Simulation summary

Compound & System & Functional & Remark & (+1/-1) transition level below the conduction band minimum (most stable site for each charge state, hydride only for charge -1) [eV] & Energy separation EC − ET for the +1/-1 transition between the lowest-energy sites of the two charge states [eV] \\
\hline
H interstitial in 2:3:1 (In:Ga:Zn) amorphous In-Ga-Zn oxide & 174-atom cell, configuration 6 & HISS & a learned potential made the glass; not checked against measurements & -0.25 & 0.12 \\